Computed values

* Al2GaB3N3As3 (P-62m): PBE+D3(BJ) B$_0$ 79 GPa
* FeCoNi$_2$ (No. 25): PBE B$_0$ 193 GPa
* Hg4Zn2S3Te3 (Pm): Stillinger-Weber (force field) B$_0$ 61 GPa
* Mg6SbP2As (C2/m): PET-OMat-S (machine-learned potential) B$_0$ 50 GPa
* AgAuCd$_2$Sb$_2$ (No. 160): MACE-MPA-0 (machine-learned potential) B$_0$ 63 GPa
* Fe (iron) (No. 225): PW91 (remark: doubtful) B$_0$ 306 GPa; vs lab value: Fe (bcc, Im-3m): bulk modulus 173 GPa
* MnZrO$_3$ (No. 161): rigid-ion Morse (force field) (remark: not the ground state) B$_0$ 177 GPa
* InGaN$_2$ (No. 115): GFN1-xTB (tight binding) B$_0$ 87 GPa
* Sc$_5$InN$_6$ (No. 12): PBE B$_0$ 191 GPa
* Y2PS (P4/mmm): SevenNet-0 (machine-learned potential) B$_0$ 90 GPa
* Zr$_3$SnC$_4$ (No. 215): PET-OMAD-S (machine-learned potential) B$_0$ 143 GPa
* Pb$_4$SeS$_3$ (No. 221): PET-OMAD-S (machine-learned potential) B$_0$ 53 GPa
* Li$_2$CdSiO$_4$ (No. 31): MACE-MPA-0 (machine-learned potential) B$_0$ 79 GPa
* In3Ga3As2Sb4 (Cm): MACE-MPA-0+D3(BJ) (machine-learned potential) B$_0$ 51 GPa
* ScInGa2O6 (R3): MACE-MPA-0 (machine-learned potential) B$_0$ 159 GPa
* AlAg (No. 123): MACE-MPA-0 (machine-learned potential) B$_0$ 77 GPa